Simulation summary

According to r²SCAN with semicore states, an O atom (bonded to 3 Ga at 1.84 to 1.97 Å) in amorphous Ga2O3 (defect-free, quenched sample 4) (remark: such values missed their lab check; a learned potential made the glass) has a quadrupole coupling C_Q of ¹⁷O of 4.67 MHz.
According to r2SCAN meta-GGA, missing oxygen atom in amorphous In-Ga-Zn oxide with In, Ga and Zn in the atomic ratio 4:1:1 (174-atom sample no. 1) (remark: a learned potential made the glass; not checked against measurements) has a long-range migration barrier from the deepest site (charge +2) of 1.42 eV.
At the rev-vdW-DF2 level, solid Ca(diglyme)(C2H12B2N)2 (C2H12B2N has SMILES [BH3-][N+]([BH3-])(C)C) (molecular crystal, space group Pnma, 4 formula units per primitive cell) (remark: this method missed its lab check on differences between like compounds; this functional's sublimation energies depend on the pseudopotentials) shows a static sublimation energy (no vibrations) of 150.2 kJ/mol, a sublimation enthalpy at 298 K (estimated as the static energy minus 2RT) of 145.3 kJ/mol, an energy to separate the crystal into unrelaxed molecules of 157.1 kJ/mol and an energy change of a free molecule on relaxing from its shape in the crystal of -6.9 kJ/mol.
At the LAK on r²SCAN geometries level, a Zn atom (bonded to 4 O; 3.46 Å from the defect) at an O vacancy (charge +2; the missing O was bonded to 1 Ga and 3 Zn; nearest metals Ga at 2.3 Å, Zn at 2.6 Å, Zn at 3.1 Å, Zn at 3.5 Å and Ga at 3.6 Å) in a-InGaZnO4 at a low density of 5.53 g/cm³ (remark: such values missed their lab check; a learned potential made the glass; the sign means little, as η is near 1) shows a quadrupole coupling C_Q of ⁶⁷Zn of -26.1 MHz.
At the r²SCAN+rVV10 level, the etch step (*Si)2GeF2 + F(g) → (*Si)GeF3 + *Si• (F• breaking the Ge-Si back bond, from the Ge side; once the site has reacted with 1 F2) on Si0.5Ge0.5(100) (2×1) reconstruction with one F on each atom of the dimers (at a site where one Ge atom starts bonded to F at 1.72, F at 1.77, Si at 2.39, Si at 2.40 Å, 1.22 nm² cell) (remark: not checked against measurements; one random arrangement of the alloy; the path was followed in a higher electronic state) shows a reaction energy (from the separated reactants to the product) of -3.07 eV.
According to ωB97M-V without VV10//ωB97X-D3(BJ), gaseous CH2CN (name: cyanomethyl radical) has a dipole moment of 3.54 D.
According to LAK on r²SCAN geometries, an In atom (neighbours O at 2.05, 2.10, 2.13, 2.15 and 2.27 Å; nearest metal In at 3.15 Å; 4.4 Å from the defect) at an O vacancy (charge +1; the missing O was bonded to 3 In; nearest metals In at 1.9 Å, In at 2.0 Å, In at 2.9 Å, In at 3.6 Å and In at 3.7 Å) in am-In2O3 (remark: not checked against measurements; a learned potential made the glass; it may ionize in a larger cell; the isotropic part lacks core polarization; this form is never the stable one in HSE06) has an isotropic ¹¹⁵In hyperfine coupling of 104 MHz, a principal ¹¹⁵In hyperfine value (smallest in size) of 100 MHz, a principal ¹¹⁵In hyperfine value (middle in size) of 101 MHz and a principal ¹¹⁵In hyperfine value (largest in size) of 111 MHz.
According to ωB97M-V//ωB97X-D3(BJ), the gas-phase dissociative ionization e⁻ + VO(OiPr)3 → V(OiPr)3 + O⁺ + 2 e⁻ (remark: not checked against measurements) has a thermochemical threshold energy at 0 K of 19.62 eV.